Simulation summary

* Pm-3m MgPd(111) on Pmn21 Cu2MgSiSe4(010): r2SCAN+rVV10 (remark: this method failed a lab check: work of separation) interface separation energy 1.26 J m⁻²
* SnF₄(001) with a BaO₂(001) overlayer: r2SCAN+rVV10 with HSE06 band edges ΔEv (film relative to the substrate) 4.78 eV, ΔEc (film relative to the substrate) 3.09 eV
* RbLuSe₂(101̄4)/rhombohedral Al₂O₃(0001), lattice match 2: r2SCAN+rVV10 interface separation energy 1.18 J m⁻², d_min (film–substrate) 2.40 angstrom, interfacial dipole energy -0.363 eV
* monolayer SnS₂ stacked on monolayer MoSi₂N₄: r2SCAN+rVV10 with HSE06 band edges (remark: this method failed a lab check: barrier for holes) ΔEv (bottom layer relative to the top layer) 1.40 eV